{"compound": "ZnIn2S4", "system": "2D sheet, -1.2% biaxial strain in its plane", "method": "revPBE", "remark": "doubtful", "electron work function [eV]": 4.14}
{"compound": "MoSSe", "system": "2D sheet", "method": "PBE", "electron work function [eV]": 5.25}
{"compound": "TaSe2", "system": "sheet, +2% uniaxial strain in its plane, at right angles to a shortest lattice vector", "method": "PBE", "electron work function [eV]": 5.43}
{"compound": "TiMoS4", "system": "2D sheet", "method": "PBE", "electron work function [eV]": 6.22}
{"compound": "MoReS4", "system": "2D sheet", "method": "PBEsol", "electron work function [eV]": 4.51}
{"compound": "TaSnSe4", "system": "2D sheet", "method": "PW91", "electron work function [eV]": 5.24}
{"compound": "ZrSnSe4", "system": "2D sheet", "method": "revPBE", "electron work function [eV]": 5.84}
{"compound": "In2Sb2Se3Te3", "system": "2D sheet, on the lattice of Bi2Sb2Se3Te3", "method": "PBE", "remark": "doubtful", "electron work function [eV]": 5.52}
{"compound": "HfMoTe4", "system": "sheet, on the lattice of TiMoTe4", "method": "r2SCAN", "electron work function [eV]": 4.85}
{"compound": "ZrMoSe4", "system": "2D sheet, +2% uniaxial strain in its plane, at right angles to a shortest lattice vector, other dimensions held", "method": "PBE", "remark": "doubtful: the result may have an error that comes from the set-up or the analysis", "electron work function [eV]": 5.62}
{"compound": "MnGaAlTe4", "system": "2D sheet", "method": "PBEsol", "remark": "doubtful", "electron work function [eV]": 4.04}
{"compound": "TaMoS4", "system": "sheet, +4.5% biaxial strain in its plane", "method": "r2SCAN", "electron work function [eV]": 6.21}
{"compound": "CuO", "system": "sheet", "method": "r²SCAN+D3(BJ)", "electron work function [eV]": 5.24}
{"compound": "VSe2", "system": "2D sheet, +0.5% biaxial strain in its plane", "method": "PBEsol", "remark": "not the ground state", "electron work function [eV]": 5.05}
{"compound": "InSbTe3", "system": "2D sheet", "method": "HSE06", "electron work function [eV]": 5.23}
{"compound": "HfTe2", "system": "2D sheet", "method": "PBE", "electron work function [eV]": 4.74}